Formula	Case	Theory	Remark	Result
amorphous SiO2 surface with an OH density of 4.1 nm⁻²	reaction O-H* + Hf(NMe2)4 → O-Hf(NMe2)3* + HNMe2 (Hf(NMe2)4 = tetrakis(dimethylamido)hafnium) at a full inhibitor layer of bis(dimethylamino)dimethylsilane (bound by SiMe2(NMe2)2 + H* → SiC4H12N* + C2H7N; 2.1 per nm²), A = 1.45 nm² per cell	rev-vdW-DF2//r2SCAN+rVV10	not checked against measurements; one patch of a glass that a learned potential made; the slab has a lower form	apparent barrier (transition state vs. separated reactants) -0.01 eV; E_a from the adsorbed state 0.63 eV; energy of the adsorbed products relative to the separated reactants -0.86 eV; ΔE, separated reactants → separated products -0.56 eV
amorphous HfO2 surface with an OH density of 6.7 nm⁻²	reaction Hf(NMe2)4 → HfC8H24N4(H)* (in which the surface's O-H bond parts, with what it took from the surface in brackets; Hf(NMe2)4 = tetrakis(dimethylamido)hafnium) at a full inhibitor layer of pivalic acid (bound by tBuCOOH + OH* → C5H9O2* + H2O; 3.3 per nm²), less one molecule per cell,, A = 1.19 nm² per cell	r2SCAN+rVV10	not checked against measurements; an unconfirmed saddle; one patch of a glass that a learned potential made	apparent barrier (transition state vs. separated reactants) -0.32 eV; E_a from the adsorbed state 0.73 eV; TS energy on the inhibited surface relative to that on the uninhibited surface, each at its best site 2.13 eV